First-principles data

formula, space group, system, functional, result, lab value
ordered Hg0.5Zn0.5S, "P3m1, no. 156", -, PBEsol, directionally averaged hole effective mass (harmonic mean) 0.172 m₀; G_VRH 22.31 GPa; polycrystalline Young's modulus (Hill) 60.20 GPa; second-order elastic constant C11 91.12 GPa; second-order elastic constant C12 50.83 GPa, -
stishovite (SiO2), -, "(1 0 0) slab, 8.4 Å film", PBEsol, ionization potential (IP) 8.68 eV, SiO2 (amorphous): ionisation energy = 9.4 eV